Computed values

RPBE on rescaled rev-vdW-DF2 geometries gives Sc in place of one Ti atom 4.2 Å below the Al-terminated γ-TiAl(110) surface (indices of the four-atom cell) (remark: the same calculation in rev-vdW-DF2 missed its lab check on pure metals) a substitutional energy of Sc at the Ti site (μ_Sc and μ_Ti from the pure solids) of 0.28 eV.